Computed values

r²SCAN+rVV10 gives the (311) surface of Heusler Ni2ZrGa [Fm-3m] (no spin) a WF of 4.28 eV.
PBEsol gives the (211) surface of YZrRu2 [P4/mmm] a WF of 3.46 eV.
r²SCAN+rVV10 predicts that a (0001)-oriented surface of trigonal La₂SbI₂ [#164] has a WF of 3.93 eV.
r2SCAN gives a (130)-oriented surface of orthorhombic Ni₅InAl₂ [#65] (no spin) a WF of 4.49 eV.
r2SCAN predicts that the (201) surface of YPd2Ge [Pnma] has a WF of 3.92 eV.
r2SCAN gives the (010) surface of HfZrCuSi4 [Cmcm] a WF of 4.20 eV.
r2SCAN gives a (110)-oriented surface of cubic Nb₃Tc [#225] a WF of 4.42 eV.
r2SCAN predicts that a (331)-oriented surface of cubic Ta₂NbRe [#225] has a WF of 4.17 eV.
r2SCAN predicts that the (011) surface of Sm3Cu6Sn5 [Immm] has a WF of 4.14 eV.
r2SCAN predicts that the (11-24) surface of BaPtZn [P63/mmc] has a WF of 2.77 eV.
r2SCAN predicts that a (110)-oriented surface of triclinic Zr₁₃Zn₂ [#2] has a WF of 3.41 eV.
r2SCAN gives a (010)-oriented surface of monoclinic Sr₂Zn₂In [#15] a WF of 3.04 eV.